Q: What does LAK on r2SCAN geometries give for an O atom (neighbours Ga at 1.85 Å (which has 3 O), Ga at 1.89 Å (4 O), In at 2.16 Å (5 O); 3.09 Å from the defect) at an O vacancy (charge +1; the missing O was bonded to 1 In, 1 Ga and 2 Zn; nearest metals Ga at 1.9 Å, Zn at 2.2 Å, Zn at 2.3 Å, In at 2.4 Å and Zn at 3.3 Å) in InGaZnO4 in the amorphous state (remark: not checked against measurements; a learned potential made the glass; it may ionize in a larger cell; this form is never the stable one in HSE06)?
A: The isotropic component of the ¹⁷O hyperfine tensor is -64.9 MHz, the smallest-magnitude ¹⁷O A-tensor principal component is -55.6 MHz, the intermediate-magnitude principal value of the ¹⁷O hyperfine tensor is -55.8 MHz and the ¹⁷O hyperfine tensor eigenvalue of greatest magnitude is -83.4 MHz.